Formula  Symmetry  Case  Theory  Remark  Result  measured
cubic BaF2  -  V_Ba[0], 24-atom cell  PBEsol  -  mean outward shift of the defect site's first shell of neighbours 0.293 Å; largest shift of a host atom 0.293 Å  -
(100)-oriented tetragonal Si3CGe2 surface  I-4m2, no. 119  5.4 Å film  PBEsol  -  work function 4.98 eV  -
Ag3ClBr2  P-3m1  Mg substituting for Ag (next to 3 Br and 3 Cl), 1 in 12  PBE  -  lattice constant a 4.115 Å; lattice constant c 9.931 Å; mean distance from the doped site to its 6 nearest neighbours 2.672 Å; change in volume per atom 1.303 %  -
cubic MoTi  Pm-3m, no. 221  Zr_Ti, 1 in 16  MACE-MPA-0 (machine-learned potential)  -  substitution energy 0.46 eV  -
Zn2PBr  R3m  -  PET-OMAD-S+D3(BJ) (machine-learned potential)  without LO-TO splitting  highest zone-center phonon 371 cm⁻¹  -
perovskite MgKF3  Pm-3m, no. 221  V_F[0], 40-atom cell, from the pure elements  PBE+D3  doubtful: it includes the strain energy of another functional's geometry  formation energy 7.52 eV  -
HfVPd2Ni4Ge4  I4mm  -  PBEsol  -  density of states within about 0.4 eV of the Fermi level 0.846 states/eV per atom; energy of mixing from HfPdNi2Ge2 and VPdNi2Ge2 in the P4mm structure 8.703 meV/atom  -
(11-20)-oriented rhombohedral Zn4CdSe3Te2 surface  R3m, no. 160  6.2 Å film  PBEsol  -  mean distance to the nearest neighbour 2.479 Å; distance between the film's outermost nuclei 5.124 Å; shortest distance between two atoms 2.383 Å  -
orthorhombic TaWSi4  Cmmm, no. 65  -  LDA  -  density of states within about 0.2 eV of the Fermi level 0.240 states/eV per atom  -
monoclinic TiZrHf2O8  Pm, no. 6  -  PBE  -  lattice constant a 6.368 Å; lattice constant b 3.971 Å; lattice constant c 9.518 Å  -
VNbSe4  P21/c  (001) surface, 11.5 Å film  r2SCAN  -  calculated band gap 0.00 eV  -
B2 AlRu  -  -  SevenNet-0 (machine-learned potential)  -  formation energy -0.69 eV per atom  formation enthalpy -120 kJ/mol